Computed values

Within r²SCAN, Zn2LiNaN2 in No. 115 is found to have an enthalpy of formation of -0.1 eV per atom.